Ni6AlSi [P4/mmm] by r²SCAN => shear modulus G 112 GPa, modulus of elasticity in tension 288 GPa, transverse contraction ratio 0.28, D_calc 7.92 g/cm3, bulk modulus 220 GPa, universal elastic anisotropy (AU) 0.58